Relaxed structures from a DFT study of the reaction InCl(g) → InCl* (adsorption of a growth species) on clean InP(110)

They can include metastable forms, forms that only their symmetry keeps from distorting, and reference structures, such as a clean host or a free molecule. Many lattices were held, and may come from another functional. Learned potentials proposed many of the starting structures, and made any amorphous part.

A slab (1 Cl, 12 H, 31 In and 30 P atoms), relaxed in r2SCAN+rVV10 with the first 24 atoms held:
74
Lattice="12.4857 0 0 0 11.7716 0 0 0 25" pbc="T T F"
H 0 1.01 6
H 4.162 1.01 6
H 8.324 1.01 6
H 0 6.896 6
H 4.162 6.896 6
H 8.324 6.896 6
H 2.081 3.589 6.261
H 6.243 3.589 6.261
H 10.405 3.589 6.261
H 2.081 9.475 6.261
H 6.243 9.475 6.261
H 10.405 9.475 6.261
In 0 0 7.429
In 4.162 0 7.429
In 8.324 0 7.429
P 2.081 4.414 7.429
P 6.243 4.414 7.429
P 10.405 4.414 7.429
In 0 5.886 7.429
In 4.162 5.886 7.429
In 8.324 5.886 7.429
P 2.081 10.3 7.429
P 6.243 10.3 7.429
P 10.405 10.3 7.429
P 4.166 1.381 9.538
P 8.321 1.386 9.539
P 12.483 1.386 9.536
In 2.084 2.849 9.46
In 6.241 2.863 9.48
In 10.402 2.862 9.48
P 4.168 7.28 9.529
P 8.324 7.271 9.537
P 12.481 7.286 9.523
In 2.084 8.751 9.48
In 6.248 8.754 9.482
In 10.397 8.756 9.485
P 2.081 4.342 11.542
P 6.25 4.296 11.606
P 10.399 4.302 11.599
In 4.186 5.798 11.577
In 8.321 5.799 11.597
In 12.465 5.8 11.564
P 2.086 10.182 11.591
P 6.243 10.175 11.607
P 10.392 10.195 11.599
In 0 11.654 11.579
In 4.17 11.664 11.594
In 8.31 11.677 11.595
In 2.092 2.835 13.597
P 12.477 7.321 13.626
P 0.006 1.362 13.657
P 4.157 1.354 13.672
P 8.323 1.382 13.689
In 6.225 2.835 13.747
In 10.416 2.841 13.737
P 4.15 7.273 13.672
P 8.322 7.299 13.678
In 2.083 8.797 13.773
In 6.226 8.78 13.793
In 10.399 8.805 13.779
In 4.267 5.391 15.327
In 8.313 5.395 15.314
In 12.366 5.455 15.265
In 8.307 11.274 15.381
In 0.024 11.365 15.519
In 4.145 11.418 15.585
P 2.035 4.247 15.807
P 6.274 4.099 16.004
P 10.39 4.13 15.978
P 2.086 9.996 15.985
P 6.229 10.039 16.006
P 10.409 10.062 16.011
In 1.331 1.936 17.043
Cl 3.87 1.37 17.494

A slab (1 Cl, 12 H, 31 In and 30 P atoms), relaxed in r2SCAN+rVV10 with the first 24 atoms held:
74
Lattice="12.4857 0 0 0 11.7716 0 0 0 25" pbc="T T F"
H 0 1.01 6
H 4.162 1.01 6
H 8.324 1.01 6
H 0 6.896 6
H 4.162 6.896 6
H 8.324 6.896 6
H 2.081 3.589 6.261
H 6.243 3.589 6.261
H 10.405 3.589 6.261
H 2.081 9.475 6.261
H 6.243 9.475 6.261
H 10.405 9.475 6.261
In 0 0 7.429
In 4.162 0 7.429
In 8.324 0 7.429
P 2.081 4.414 7.429
P 6.243 4.414 7.429
P 10.405 4.414 7.429
In 0 5.886 7.429
In 4.162 5.886 7.429
In 8.324 5.886 7.429
P 2.081 10.3 7.429
P 6.243 10.3 7.429
P 10.405 10.3 7.429
P 0.008 1.386 9.538
P 4.154 1.386 9.537
P 8.324 1.407 9.517
In 2.081 2.87 9.485
In 6.23 2.861 9.476
In 10.419 2.862 9.477
P 0.008 7.269 9.542
P 4.154 7.269 9.543
P 8.326 7.268 9.525
In 6.243 8.739 9.467
In 10.408 8.741 9.468
In 2.081 8.758 9.488
In 8.319 5.73 11.54
P 2.076 4.264 11.63
P 6.22 4.282 11.596
P 10.419 4.282 11.597
In 0.005 5.771 11.589
In 4.146 5.771 11.59
P 2.078 10.208 11.605
P 6.241 10.217 11.558
P 10.404 10.218 11.561
In 4.161 11.695 11.604
In 8.322 11.7 11.558
In 12.484 11.698 11.606
P 8.319 1.464 13.624
P 8.316 7.217 13.565
In 6.275 8.709 13.633
In 10.357 8.707 13.634
P 4.2 1.366 13.733
P 12.439 1.37 13.734
P 4.161 7.274 13.667
P 12.471 7.271 13.667
In 2.071 8.728 13.721
In 2.078 2.819 13.802
In 6.249 2.952 13.821
In 10.389 2.954 13.822
In 8.307 11.367 15.25
In 4.168 5.394 15.362
In 12.471 5.391 15.36
In 0.008 11.217 15.369
In 4.131 11.213 15.369
In 8.318 5.745 15.66
P 6.316 9.986 15.886
P 10.307 9.992 15.881
P 2.077 4.156 15.986
P 6.276 4.236 16.02
P 10.36 4.236 16.02
P 2.068 9.936 16.008
In 8.324 8.233 17.205
Cl 8.319 9.46 19.234
